Simulation summary

rev-vdW-DF2 predicts that the bond scission of adsorbed CH3N(CH3)CH2C(CH3)(O)O that gives CH3N(CH2)CH2C(CH3)(O)O* and H* on copper (111) has a C-H bond length in the transition state (breaking bond) of 1.83 Å, a magnitude of the TS imaginary frequency with the slab atoms held fixed of 338 cm-1, a net QTAIM charge on the adsorbate in the transition state of -0.96 e and a ΔE_ZPE‡ for the forward reaction of -0.21 eV.
rev-vdW-DF2 gives CH_ads + O_ads → OH_ads + C_ads on the (211) surface of rhodium a C-H bond length in the transition state (breaking bond) of 1.35 Å, a transition-state H–O distance for the bond being formed of 1.22 Å, a magnitude of the TS imaginary frequency with the slab atoms held fixed of 1385 cm-1, a net QTAIM charge on the adsorbate in the transition state of -0.88 e and a ΔE_ZPE‡ for the forward reaction of -0.10 eV.
rev-vdW-DF2 predicts that dissociation of adsorbed CH3N(CH)CCHN(CH2)CH2 into adsorbed CH3N(C)CCHN(CH2)CH2 and an adsorbed H atom on Ni-terminated δ-Ni2Si(100) (axes b < a < c) has a C-H bond length in the transition state (breaking bond) of 1.64 Å, a magnitude of the TS imaginary frequency with the slab atoms held fixed of 676 cm-1, a net QTAIM charge on the adsorbate in the transition state of -1.18 e and a ΔE_ZPE‡ for the forward reaction of -0.15 eV.
rev-vdW-DF2 gives the surface reaction cyclo[CH2CH2CH2CH2CH2]* → cyclo[CH2CH2CH2CH2CH]* + H* over the Si-terminated (10-12) plane of TaSi2 (remark: the barrier may be too low, as DFT didn't follow the whole path) a C-H bond length in the transition state (breaking bond) of 1.79 Å, a magnitude of the TS imaginary frequency with the slab atoms held fixed of 398 cm-1, a net QTAIM charge on the adsorbate in the transition state of -0.60 e and a ΔE_ZPE‡ for the forward reaction of -0.16 eV.
rev-vdW-DF2 predicts that the reaction CH3CH2C(C)O* + O* → CH3CHC(C)O* + OH* on the Mo(321) surface has a C-H bond length in the transition state (breaking bond) of 1.45 Å, a transition-state H–O distance for the bond being formed of 1.22 Å, a magnitude of the TS imaginary frequency with the slab atoms held fixed of 1415 cm-1, a net QTAIM charge on the adsorbate in the transition state of -2.24 e and a ΔE_ZPE‡ for the forward reaction of -0.16 eV.
rev-vdW-DF2 predicts that the reaction CH3C(CH3)NCCH* → CH3C(CH2)NCCH* + H* on Co/Si-terminated CoSi(100) has a C-H bond length in the transition state (breaking bond) of 1.69 Å, a magnitude of the TS imaginary frequency with the slab atoms held fixed of 558 cm-1, a net QTAIM charge on the adsorbate in the transition state of -1.73 e and a ΔE_ZPE‡ for the forward reaction of -0.15 eV.
rev-vdW-DF2 gives the bond scission of adsorbed CH2N that gives HCN* and H* on ruthenium (10-11) a C-H bond length in the transition state (breaking bond) of 1.54 Å, a magnitude of the TS imaginary frequency with the slab atoms held fixed of 783 cm-1, a net QTAIM charge on the adsorbate in the transition state of -0.79 e and a ΔE_ZPE‡ for the forward reaction of -0.17 eV.
rev-vdW-DF2 gives the bond scission of adsorbed CH2 that gives CH* and H* on iridium (111) (remark: the saddle is mainly another motion than the bond's breaking) a C-H bond length in the transition state (breaking bond) of 1.13 Å, a magnitude of the TS imaginary frequency with the slab atoms held fixed of 163 cm-1, a net QTAIM charge on the adsorbate in the transition state of -0.23 e and a ΔE_ZPE‡ for the forward reaction of -0.04 eV.
rev-vdW-DF2 predicts that the surface reaction cyclo[CCH2CHCHCHCH2CH2CH](ads) → cyclo[CCHCH2CH2CHCHCHCH](ads) + H(ads) on IrSi(011) (Si termination, b < a < c setting) has a C-H bond length in the transition state (breaking bond) of 1.64 Å, a magnitude of the TS imaginary frequency with the slab atoms held fixed of 337 cm-1, a net QTAIM charge on the adsorbate in the transition state of -1.04 e and a ΔE_ZPE‡ for the forward reaction of -0.18 eV.
rev-vdW-DF2 gives the reaction Mo(Cp)* → Mo(cyclo[CCHCHCHCH])* + H* on Si-terminated hexagonal MoSi2(10-11) a C-H bond length in the transition state (breaking bond) of 1.45 Å, a magnitude of the TS imaginary frequency with the slab atoms held fixed of 1458 cm-1, a net QTAIM charge on the adsorbate in the transition state of -0.27 e and a ΔE_ZPE‡ for the forward reaction of -0.19 eV.
rev-vdW-DF2 predicts that the reaction Ni(CH3CH(CH2)CH3)Cl* → Ni(CH3C(CH2)CH3)Cl* + H* on Al/Ni-terminated NiAl(110) (remark: the barrier may be too low, as DFT didn't follow the whole path) has a C-H bond length in the transition state (breaking bond) of 1.45 Å, a magnitude of the TS imaginary frequency with the slab atoms held fixed of 778 cm-1, a net QTAIM charge on the adsorbate in the transition state of -0.95 e and a ΔE_ZPE‡ for the forward reaction of -0.11 eV.
rev-vdW-DF2 predicts that CH3NH* dissociation to CH2NH* + H* over the Ru/Si-terminated CsCl-type RuSi(110) slab has a C-H bond length in the transition state (breaking bond) of 1.57 Å, a magnitude of the TS imaginary frequency with the slab atoms held fixed of 748 cm-1, a net QTAIM charge on the adsorbate in the transition state of -0.76 e and a ΔE_ZPE‡ for the forward reaction of -0.14 eV.
rev-vdW-DF2 gives the bond scission of adsorbed CH3C(CH2)OH that gives CH2C(CH2)OH* and H* on nickel (111) a C-H bond length in the transition state (breaking bond) of 1.49 Å, a magnitude of the TS imaginary frequency with the slab atoms held fixed of 929 cm-1, a net QTAIM charge on the adsorbate in the transition state of -0.26 e and a ΔE_ZPE‡ for the forward reaction of -0.16 eV.
rev-vdW-DF2 gives the decomposition of chemisorbed or physisorbed CHOH to surface-bound COH and H on Al/Sc-terminated Al3Sc(111) a C-H bond length in the transition state (breaking bond) of 1.71 Å, a magnitude of the TS imaginary frequency with the slab atoms held fixed of 787 cm-1, a net QTAIM charge on the adsorbate in the transition state of -1.55 e and a ΔE_ZPE‡ for the forward reaction of -0.16 eV.
rev-vdW-DF2 gives the reaction cyclo[CH2CH2CH2CHCHCH]* → chd* + H* on Si-terminated Mo3Si(110) (chd: 1,3-cyclohexadiene) a C-H bond length in the transition state (breaking bond) of 1.55 Å, a magnitude of the TS imaginary frequency with the slab atoms held fixed of 936 cm-1, a net QTAIM charge on the adsorbate in the transition state of -1.10 e and a ΔE_ZPE‡ for the forward reaction of -0.16 eV.
rev-vdW-DF2 gives the reaction CH3C(C)CH2* → CH3C(C)CH* + H* on Al/Co-terminated CoAl(110) a C-H bond length in the transition state (breaking bond) of 1.67 Å, a magnitude of the TS imaginary frequency with the slab atoms held fixed of 709 cm-1, a net QTAIM charge on the adsorbate in the transition state of -1.90 e and a ΔE_ZPE‡ for the forward reaction of -0.15 eV.
rev-vdW-DF2 gives the reaction Ru(acac)2(CO)2* → Ru(CH3C(O)CC(CH3)O)(acac)(CO)2* + H* on Al-terminated RuAl(100) (acac: acetylacetonate) a C-H bond length in the transition state (breaking bond) of 1.55 Å, a magnitude of the TS imaginary frequency with the slab atoms held fixed of 1124 cm-1, a net QTAIM charge on the adsorbate in the transition state of -3.87 e and a ΔE_ZPE‡ for the forward reaction of -0.20 eV.
rev-vdW-DF2 gives the reaction Ti(Cp)* → Ti(cyclo[CCHCHCHCH])* + H* on Al-terminated γ-TiAl(110) a C-H bond length in the transition state (breaking bond) of 1.62 Å, a magnitude of the TS imaginary frequency with the slab atoms held fixed of 1093 cm-1, a net QTAIM charge on the adsorbate in the transition state of -0.64 e and a ΔE_ZPE‡ for the forward reaction of -0.21 eV.
rev-vdW-DF2 predicts that the reaction (CH3)3CN* + O* → CH3C(CH2)(CH3)N* + OH* on the W(110) surface has a C-H bond length in the transition state (breaking bond) of 1.56 Å, a transition-state H–O distance for the bond being formed of 1.13 Å, a magnitude of the TS imaginary frequency with the slab atoms held fixed of 807 cm-1, a net QTAIM charge on the adsorbate in the transition state of -2.01 e and a ΔE_ZPE‡ for the forward reaction of -0.14 eV.